TaVB (#136) was studied in r2SCAN, where its density equals 10.57 g/cm³, its energy above competing phases equals 686 meV/atom, its cohesive energy equals 6.29 eV/atom and its states at Fermi level equals 0.42 per eV per atom. Fm-3m Pd(100) on P-4m2 InGaP2(112) [zincblende (110)] was studied in r2SCAN+rVV10 (remark: this method failed a lab check: work of separation), where its work of separation equals 3.11 J/m². Within r2SCAN, the CdCo/amorphous ZrO2 interface (remark: a learned potential made the glass; this method failed a lab check: effective work function on HfO₂) is found to have an effective work function of 3.88 eV. Cu2GaAlSe4 (I-4) was studied in r2SCAN, where its shear modulus equals 32 GPa and its Young's modulus equals 83 GPa. a TaP(001)/AgAlSe2(110) junction was studied in r2SCAN+rVV10, where its shortest distance across equals 2.57 Å and its interface dipole equals -0.490 eV. Within r2SCAN+rVV10 with HSE06 band edges, a ScOBr/In2Se3-tet heterobilayer is found to have an electron barrier from the lower sheet into the upper of 0.695 eV. Within r2SCAN+rVV10 with HSE06 band edges, a film of RbErO2(10-14) on InP(110) (remark: 4f levels left out) is found to have a valence offset (film less substrate) of -0.714 eV and a conduction offset (film less substrate) of 2.99 eV. MgHgSe2 (#31) was studied in derived from HSE06 and from an estimate of the branch point (r2SCAN), where its shifted height of the branch point above the conduction-band bottom equals 0.007 eV. Within r2SCAN+rVV10, a ZrRu(110)/YScO3(001) junction (remark: this method failed a lab check: work of separation) is found to have a work of separation of 2.59 J/m². a ScAuSn(110)/hexagonal MoTe2(0001) junction was studied in r2SCAN+rVV10, where its work of separation equals 0.577 J/m², its shortest distance across equals 3.02 Å and its interface dipole equals 0.0533 eV. PbZr0.75Ti0.25O3/BaZrO3 on BaZrO3(001) was studied in a dielectric-dependent hybrid + spin-orbit coupling (remark: this method failed a lab check: barrier for electrons), where its electron barrier from the first layer into the second equals 1.08 eV. Within r2SCAN+rVV10, P63/mmc V2AlC(0001) on Cmcm TlI(010) is found to have a shortest distance across of 2.61 Å and an interface dipole of 0.870 eV. P-3m1 Sm2O2S(0001) on F-43m AlP(111)B, fit 3 was studied in r2SCAN+rVV10 with HSE06 band edges (remark: 4f levels left out), where its valence offset (film less substrate) equals -0.613 eV and its conduction offset (film less substrate) equals 1.05 eV. Within dielectric-dependent PBE0, the interface between amorphous Lu0.9Ti0.1O1.55 and GaN (remark: a learned potential made the glass) is found to have a calculated insulator gap of 5.67 eV. Within r2SCAN, a (1 0 0) slab of L10 CuAu (#123) is found to have a work function of 4.67 eV. a film of rhombohedral MoS2(0001) on LiBr(100) was studied in r2SCAN+rVV10 with HSE06 band edges, where its valence offset (film less substrate) equals 1.37 eV and its conduction offset (film less substrate) equals -3.35 eV. monolayer HfS2 on Co(0001) was studied in r2SCAN+rVV10, where its unrelaxed work of separation equals 1.15 J/m², its spacing equals 2.14 Å, its work function of the contact equals 5.19 eV and its change of vacuum level on adding the sheet equals -0.127 eV. Within r2SCAN+rVV10, I41/amd Sn(100) on C2/c Ta2O5(111), fit 3 is found to have a shortest distance across of 2.15 Å and an interface dipole of -0.295 eV. Within r2SCAN+rVV10, a Te2SO7(010)/Ge(100) junction is found to have a work of separation of 0.256 J/m², a shortest distance across of 2.28 Å and an interface dipole of 0.0937 eV. a film of cubic HfO2(111) on Ca2PI(0001) was studied in r2SCAN+rVV10 with HSE06 band edges, where its valence offset (film less substrate) equals -1.89 eV and its conduction offset (film less substrate) equals 1.22 eV. a TiSi2(010) (Fddd)/SrCuAs(0001) junction was studied in r2SCAN+rVV10 (remark: this method failed a lab check: work of separation), where its work of separation equals 1.10 J/m². Within r2SCAN+rVV10, Cu(111) on Ga2O3(11−20) (corundum structure) (remark: this method failed a lab check: a work of adhesion's change between two substrates) is found to have a work of separation of 1.33 J/m², a work of adhesion (at most twice the metal's surface energy) of 1.33 J/m² and a contact angle of 106 degrees. a Pd3B(001)/Cu(110) junction, lattice match 2 was studied in r2SCAN+rVV10, where its work of separation equals 3.20 J/m², its shortest distance across equals 2.04 Å and its contact potential equals 0.458 eV. the ZrAl3(101)/AlInP2(112) [zincblende (110)] interface, lattice match 3 was studied in r2SCAN+rVV10 with HSE06 band edges (remark: this method failed a lab check: a barrier's change between two metals on one substrate), where its electron barrier equals 0.972 eV and its hole barrier equals 1.22 eV. Within r2SCAN+rVV10, an YH2(111)/hexagonal La(0001) junction is found to have a shortest distance across of 2.45 Å and a contact potential of -0.546 eV. Within r2SCAN+rVV10 with HSE06 band edges, a film of ZnPtF6(01-12) on rhombohedral Al2O3(0001) is found to have a valence offset (film less substrate) of -1.20 eV and a conduction offset (film less substrate) of -5.13 eV. double-layer GaSnTe was studied in r2SCAN+rVV10 (remark: this method failed a lab check: work of separation), where its work of separation equals 0.241 J/m². Within r2SCAN+rVV10 with HSE06 band edges, a film of ZnTe(100) on BaZrO3(100), lattice match 2 is found to have a valence offset (film less substrate) of 2.38 eV and a conduction offset (film less substrate) of -0.263 eV. Pa-3 SrN2O6(110) on Pn-3m Cu2O(110) was studied in r2SCAN+rVV10, where its work of separation equals 0.553 J/m², its shortest distance across equals 1.87 Å and its interface dipole equals -0.331 eV. Measurements on Ni on ZrO2 (cubic) find a Schottky barrier for electrons of 2.04 eV (single crystal, (001) face, yttria-stabilised, about 0.5 monolayer Al at interface, from gap 5.80 eV minus hole barrier, XPS). Within r2SCAN+rVV10 with HSE06 band edges, Ni(111) on top of ZrO2(−111) (baddeleyite structure) is found to have an electron barrier of 1.68 eV. Within r2SCAN, the (0001) surface of ZrNiGa (P-62m) (no spin) is found to have a surface energy of 2.14 J/m2. a ZrTe2(0001)/TbAs(100) junction was studied in r2SCAN+rVV10, where its work of separation equals 0.489 J/m², its shortest distance across equals 3.30 Å and its contact potential equals 1.08 eV.